Simulation summary

r2SCAN+rVV10 predicts that a single Zn adatom at an A step (with a square microfacet) of Rh(111) (remark: the slab's magnetism may be an artefact) has an adatom energy at the step bottom relative to the terrace of -0.935 eV.
PBEsol predicts that a single molybdenum adatom at a close-packed step of V(110) (remark: the adatom is metastable, as it's lower once it enters or rearranges the surface) has an adatom energy at the step bottom relative to the terrace of -1.095 eV.
PBEsol gives an isolated Ru adatom at the B-type step (triangular microfacet) on Os(0001) (remark: functionals disagree on its spin) an adatom energy at the step bottom relative to the terrace of -0.735 eV.